First-principles data

Calculations on a neutral missing Cd atom (V_Cd) (site 1 of 2) in Cd6HfCa [P4/mmm] (32-atom cell) with DFT-PBEsol yield a DOS within ~0.4 eV of EF of 0.637 states/eV per atom.

With DFT-PBE, we obtain for a substitutional Cu impurity at the Ag site (Cu_Ag) in SnAgNi2 [R-3m] (under +1.6% of biaxial strain in the (111) plane, 25% Cu) a DOS within ~0.4 eV of EF of 0.628 states/eV per atom.

Calculations on a substitutional Ag impurity at the Ni site (Ag_Ni) (site 4 of 6) in Ni8GeSi7 [Cm] (12.5% Ag) with rev-vdW-DF2 yield a DOS within ~0.4 eV of EF of 0.330 states/eV per atom.

Calculations on a neutral missing Si atom (V_Si) in SiGe [Iba2] (32-atom cell) with GFN1-xTB (tight binding) yield a DOS within ~0.4 eV of EF of 0.305 states/eV per atom.